First-principles data

With r2SCAN with HSE06 band edges, we obtain for O vacancy in Ca2ZnO3 in Cmc21 (site 4a at 0 0.37 0.05, in the growth that favours it most) (remark: further charges may be stable) an energy of defect formation with the Fermi level at the gap centre of 0.68 eV.
With r2SCAN with HSE06 band edges, we obtain for interstitial H in SiN2 in Pa-3 (in the growth that favours it most) an energy of defect formation with the Fermi level at the gap centre of 3.45 eV.
With r2SCAN with HSE06 band edges, we obtain for interstitial F (F_i) in LaSeF in No. 194 (growth conditions giving the lowest defect formation energy) an energy of defect formation with the Fermi level at the gap centre of 2.40 eV.
With r2SCAN+rVV10 with HSE06 band edges, we obtain for a substitutional Sn impurity at the Sb site (Sn_Sb) in zinc blende GaSb (growth conditions giving the lowest defect formation energy) an energy of defect formation with the Fermi level at the gap centre of 0.07 eV.
With r2SCAN with HSE06 band edges, we obtain for a substitutional Al impurity at the Zn site (Al_Zn) in Cu2ZnSiTe3S in No. 8 (growth conditions giving the lowest defect formation energy) an energy of defect formation with the Fermi level at the gap centre of 1.11 eV.
Calculations on a vacancy on the Be sublattice (V_Be) in Be2PN3 in No. 36 (growth conditions giving the lowest defect formation energy) with r2SCAN with HSE06 band edges yield an energy of defect formation with the Fermi level at the gap centre of 2.90 eV.
With r2SCAN with HSE06 band edges, we obtain for a Mg antisite on the Zn site (Mg_Zn) in Mg5ZnO6 in No. 12 (growth conditions giving the lowest defect formation energy) (remark: Its formation energy is below zero at every Fermi level, so either the crystal takes up this defect in bulk, or a competing phase that would limit it isn't listed) an energy of defect formation with the Fermi level at the gap centre of -0.27 eV.
Calculations on a substitutional Sn impurity at the In site (Sn_In) in Ba2InO3F in No. 129 (growth conditions giving the lowest defect formation energy) with r2SCAN with HSE06 band edges yield an energy of defect formation with the Fermi level at the gap centre of -0.02 eV.